First-principles data

Crystal & Method & Remark & Result \\
\hline
Cr substitutional at the Mo site of freestanding single-layer 2H-MoTe$_{2}$ & rev-vdW-DF2 & its spin or shape changed in this method; not checked against measurements & neutral formation energy from bcc Cr and bcc Mo 0.65 eV \\
an adatom of Au on free-standing monolayer WS2 (2H) under 4% biaxial tension & r²SCAN+rVV10 & not checked against measurements & E$_{form}$ (neutral, fcc Au reference) 2.84 eV \\
Fe substitutional at the W site of freestanding single-layer 2H-WSe$_{2}$ & hybrid DFT (HSE06) & a hybrid suits the metal reservoir poorly; not checked against measurements & neutral formation energy from bcc Fe and bcc W 2.67 eV \\
W on Mo's site beside an adatom of H in free-standing monolayer 2H-MoS2 & hybrid DFT (HSE06) & a lower bound, as the guest's own compounds aren't counted; not checked against measurements & charge-neutral defect formation energy for molybdenum-rich growth, with tungsten from the body-centered cubic metal and hydrogen from H$_{2}$ gas 1.76 eV; charge-neutral defect formation energy for sulfur-rich growth, with tungsten from the body-centered cubic metal and hydrogen from H$_{2}$ gas -1.16 eV \\
substitutional point defect Sb_B in an unsupported h-BN monolayer & r²SCAN+rVV10 & depends on the cell's size; not checked against measurements & formation energy of the neutral defect relative to solid Sb and α-B 4.64 eV \\
(OH)_S defect in isolated 1L 1T-SnS$_{2}$ & rev-vdW-DF2 & depends on the cell's size; not checked against measurements & formation energy when neutral (from O2 gas, H2 gas and α-S) -1.81 eV \\
Pd on Se's site in free-standing monolayer 2H-MoSe2 & r²SCAN+rVV10 & not checked against measurements & formation energy when neutral (from fcc Pd and solid Se) 2.69 eV \\
free-standing InSe monolayer with an Na adatom & rev-vdW-DF2 & depends on the cell's size; not checked against measurements & neutral-state formation energy with body-centred cubic sodium as the reference phase -0.70 eV \\
P substituting for Se in free-standing monolayer 1T-PtSe$_{2}$ & rev-vdW-DF2 & a lower bound, as the guest's own compounds aren't counted; not checked against measurements & neutral formation energy, Pt-rich, with P from black P 0.39 eV; neutral formation energy, Se-rich, with P from black P 0.83 eV \\
single O vacancy in a freestanding SnO monolayer & hybrid DFT (HSE06) & not checked against measurements & E$_{f}$(q = 0), O$_{2}$ gas reference 4.09 eV; formation energy of the neutral defect under Sn-rich conditions 1.74 eV; formation energy of the neutral defect under O-rich conditions 4.09 eV \\
S-substitutional Cl in freestanding ML GaS & hybrid DFT (HSE06) & a lower bound, as the guest's own compounds aren't counted; not checked against measurements & E$_{f}$ (q = 0, Ga-rich, μ_Cl from Cl$_{2}$ gas) -0.15 eV; E$_{f}$ (q = 0, S-rich, μ_Cl from Cl$_{2}$ gas) 1.40 eV \\
Si_P in single-layer phosphorene without substrate & r²SCAN+rVV10 & not checked against measurements & formation energy when neutral (from diamond-structure Si and black P) 0.88 eV; formation energy when neutral (with P from the monolayer itself and the rest from the elements) 0.97 eV \\